With MACE-MPA-0 (machine-learned potential), we obtain for rhombohedral Ta₃WC₃(112̄0) [R3m] (6.1 Å film) a surface energy σ of 2.8 J/m².
With hybrid DFT (HSE06), we obtain for trigonal Mg₂PbS₃(112̄0) [P3̄m1] (3.8 Å film) a surface energy σ of 0.3 J/m².
Calculations on orthorhombic KLiO(001) [Cmce] (12.8 Å film) with hybrid DFT (HSE06) yield a surface energy σ of 0.8 J/m².
Calculations on the (110) surface of MgAuSb [F-43m] (9.1 Å film) with DFT (PBEsol) yield a surface energy σ of 0.7 J/m².
With DFT (r2SCAN), we obtain for monoclinic UCuO₄(010) [P2₁/c] (9.9 Å film) a surface energy σ of 1.0 J/m².
Calculations on rhombohedral La₂FeSnO₆(112̄0) [R3̄] (5.8 Å film) with PET-OMat-S (machine-learned potential) (remark: not the ground state) yield a surface energy σ of 0.8 J/m².
Calculations on tetragonal HfMo₂Ga₂(101) [P4/mbm] (10.6 Å film) with vdW-DF3-opt1 (remark: doubtful: it includes the strain energy of another functional's geometry) yield a surface energy σ of 2.5 J/m².
With DFT (PBEsol), we obtain for tetragonal FePt₂Ga(100) [I4/mmm] (5.8 Å film) a surface energy σ of 2.0 J/m².
Calculations on tetragonal YFe₂BSi(100) [I4mm] (3.7 Å film) with HISS (remark: doubtful: it includes the strain energy of another functional's geometry) yield a surface energy σ of 1.7 J/m².
With SevenNet-l3i5 (machine-learned potential), we obtain for the (001) surface of TaNbGe [Pnma] (8.4 Å film) a surface energy σ of 1.9 J/m².
With DFT (r2SCAN), we obtain for rhombohedral CaZnAsH(112̄0) [R3̄m] (10.2 Å film) a surface energy σ of 0.7 J/m².
Calculations on monoclinic CuI₂Br(110) [P2₁/m] (11.2 Å film) with DFT (PBEsol) yield a surface energy σ of 0.2 J/m².
Calculations on tetragonal Nb₄Mn₅Al(110) [P4/mmm] (8.6 Å film) with DFT (r2SCAN) (remark: doubtful: it includes the strain energy of another functional's geometry) yield a surface energy σ of 2.1 J/m².
Calculations on tetragonal Rb₂NiBr₅(100) [I4mm] (18.6 Å film) with r2SCAN+rVV10 (remark: doubtful: it includes the strain energy of another functional's geometry) yield a surface energy σ of 0.2 J/m².
Calculations on trigonal In₃AlAs₂Sb₂(112̄0) [P3m1] (4.4 Å film) with DFT (r2SCAN) yield a surface energy σ of 0.4 J/m².
With DFT (PBEsol), we obtain for tetragonal ordered AlP₀.₅Sb₀.₅(110) [I4̄2d] (4.1 Å film) a surface energy σ of 0.6 J/m².
Calculations on tetragonal CoGa₂(100) [I4/mmm] (4.0 Å film) with MACE-MPA-0 (machine-learned potential) yield a surface energy σ of 1.1 J/m².
With DFT (PBEsol), we obtain for tetragonal Hf₅Fe₄Ga(101) [P4/mmm] (9.2 Å film) (remark: doubtful) a surface energy σ of 2.6 J/m².
With PET-OMat-S (machine-learned potential), we obtain for trigonal CsHgInCl₆(112̄0) [P312] (13.5 Å film) a surface energy σ of 0.1 J/m².
Calculations on tetragonal Sc₅RhAu₄(110) [P4/mmm] (7.0 Å film) with HSE12s (remark: doubtful: it includes the strain energy of another functional's geometry) yield a surface energy σ of 1.3 J/m².
Calculations on monoclinic HfZrW₂C₄(010) [C2/m] (4.7 Å film) with DFT (PBEsol) yield a surface energy σ of 3.3 J/m².
Calculations on orthorhombic Sc₂SbS(001) [Pnma] (13.1 Å film) with SCAN+rVV10 (remark: doubtful: it includes the strain energy of another functional's geometry) yield a surface energy σ of 1.6 J/m².
With hybrid DFT (HSE06), we obtain for cubic Ta₃Mo(110) [Fm3̄m] (9.2 Å film) (remark: doubtful: it includes the strain energy of another functional's geometry) a surface energy σ of 2.7 J/m².
Calculations on half-Heusler YbPtSb(110) (4.6 Å film) with DFT (PBEsol) yield a surface energy σ of 1.0 J/m².